DFT results

| Crystal | Symmetry | Case | Method | Result |
|---|---|---|---|---|
| monoclinic Nb6W | C2/m | - | GFN1-xTB (tight binding) | lowest q = 0 optical phonon frequency ν_opt (minus sign if imaginary) 88.24 cm-1 |
| trigonal In2AlP2Sb | P3m1 | - | rSCAN | calculated minimum direct band gap 0.566 eV |
| F | R-3m | at 3 GPa | RS-DDH | calculated electronic band gap 9.12 eV |
| Rb4AuBr3 | Cmmm | on the lattice of Cs4AuBr3 | DFT (PBEsol) | calculated electronic band gap 3.28 eV |